First-principles data

HfNF (space group Pmmn) by r2SCAN+D4 -> ΔHf -2.81 eV atom⁻¹